Calculated properties

formula & symmetry & theory & remark & average DOS within approximately ±0.2 eV of the Fermi level [states/eV per atom] \\
\hline
Rh₃Ta & I4/mmm, no. 139 & AM05 & - & 0.728 \\
HfCuSn & P63mc & DFT-PBEsol & doubtful: the k-mesh, or the interpolation on it, may be too coarse & 0.379 \\
Au3AgSn3 & Cm & LAK & - & 0.339 \\
ordered AlAs₀.₄Sb₀.₆ & R3̄m, no. 166 & TM & - & 0.390 \\